InAsS4 (I-4, #82) was studied in r²SCAN, where its lowest zone-center optical phonon frequency (negative if imaginary) equals 76.53 1/cm, its average κ_L at 300 K equals 2.731 W/mK, its phonon thermal conductivity κ_ph in the plane normal to c at 300 K equals 2.377 W/mK, its phonon thermal conductivity along the c-axis at 300 K equals 3.439 W/mK and its κ_l,avg (300 K, no isotope scattering) equals 2.742 W/mK.
Within SevenNet-0 (machine-learned potential), WMoRu5Ir (Amm2, #38) is found to have a lowest zone-center optical phonon frequency (negative if imaginary) of 53.96 1/cm.
Lu2Zn2Al4SiGe (Amm2) was studied in PET-OMat-S (machine-learned potential), where its lowest zone-center optical phonon frequency (negative if imaginary) equals 46.67 1/cm.
Within MACE-MPA-0 (machine-learned potential), CdPbTeO6 (P312, #149) is found to have a lowest zone-center optical phonon frequency (negative if imaginary) of 82.40 1/cm.
InAlSb2 (P-4m2, #115) (under biaxial strain of +1.6% in the (001) plane, other dimensions fixed) was studied in HSE, where its lowest zone-center optical phonon frequency (negative if imaginary) equals 43.29 1/cm.
SrIn4AgPd2 (Immm, #71) was studied in HISS, where its lowest zone-center optical phonon frequency (negative if imaginary) equals 46.44 1/cm.
Within PET-OMat-S (machine-learned potential), Ca4As2ClI (R-3m, #166) is found to have a lowest zone-center optical phonon frequency (negative if imaginary) of 34.69 1/cm.
Within HSE, V4Co4SiGe3 (P-43m, #215) is found to have a lowest zone-center optical phonon frequency (negative if imaginary) of 151.2 1/cm.
Within GGA-PBEsol, RbLiCdF6 (P312, #149) (remark: doubtful: a missing or small moment may come from starting with too little spin, or none) is found to have a lowest zone-center optical phonon frequency (negative if imaginary) of 64.79 1/cm.
W2SnS3Se3 (Cm, #8) (-0.8% (001) biaxial strain) was studied in rVV10, where its lowest zone-center optical phonon frequency (negative if imaginary) equals 43.51 1/cm.
Within r²SCAN, Ge4SSeTe2 (R3m, #160) (at 4.5 GPa) is found to have a lowest zone-center optical phonon frequency (negative if imaginary) of 50.84 1/cm.
Within HSE, Sr4SiGeO8 (F222, #22) is found to have a lowest zone-center optical phonon frequency (negative if imaginary) of 72.73 1/cm.
NbNi2Si2 (I4/mmm) was studied in GGA-PBEsol, where its lowest zone-center optical phonon frequency (negative if imaginary) equals 161.6 1/cm.
HfVGe4 (C2/m, #12) was studied in PET-OMat-S (machine-learned potential), where its lowest zone-center optical phonon frequency (negative if imaginary) equals 100.4 1/cm.
Within PET-OMAD-S (machine-learned potential), beta1-Cu3Al (under uniaxial strain of +2% in the [001] direction, other dimensions fixed) is found to have a lowest zone-center optical phonon frequency (negative if imaginary) of 143.5 1/cm.
GeZr2S3Se3 (P3m1, #156) was studied in r²SCAN+rVV10, where its lowest zone-center optical phonon frequency (negative if imaginary) equals 22.42 1/cm.
InB3N4 (P-4m2, #115) was studied in PET-OMat-S (machine-learned potential), where its lowest zone-center optical phonon frequency (negative if imaginary) equals 150.2 1/cm.
Within r²SCAN, Na4KH5 (R-3m, #166) is found to have a lowest zone-center optical phonon frequency (negative if imaginary) of 69.17 1/cm, an ε_∞ (isotropic average) of 2.845, an orientationally averaged refractive index in the long-wavelength limit of 1.687 and a Δn (n_e − n_o) of 0.000.
KRbTl2O2 (Cm, #8) (-1.6% (010) biaxial strain) was studied in r²SCAN, where its lowest zone-center optical phonon frequency (negative if imaginary) equals 52.83 1/cm, its ε_∞ (isotropic average) equals 4.601 and its orientationally averaged refractive index in the long-wavelength limit equals 2.145.
Within GGA-PBEsol, CsLuCdBr6 (P312, #149) is found to have a lowest zone-center optical phonon frequency (negative if imaginary) of 29.58 1/cm, an ε_∞ (isotropic average) of 3.109, an orientationally averaged refractive index in the long-wavelength limit of 1.763 and a Δn (n_e − n_o) of -0.144.
Mg2Zn2SnPbO8 (C2/m, #12) was studied in GGA-PBEsol, where its lowest zone-center optical phonon frequency (negative if imaginary) equals 80.71 1/cm.
Within GGA-PBEsol, ZnCd2Se3 (Cc, #9) is found to have a lowest zone-center optical phonon frequency (negative if imaginary) of 37.09 1/cm.
Ti2Te (P63/mmc, #194) was studied in GGA-PBEsol, where its lowest zone-center optical phonon frequency (negative if imaginary) equals 74.76 1/cm.
AcAlF6 (R-3m, #166) (at 8 GPa) was studied in GGA-PBEsol, where its lowest zone-center optical phonon frequency (negative if imaginary) equals -81.00 1/cm, its ε_∞ (isotropic average) equals 2.592, its orientationally averaged refractive index in the long-wavelength limit equals 1.610 and its Δn (n_e − n_o) equals 0.016.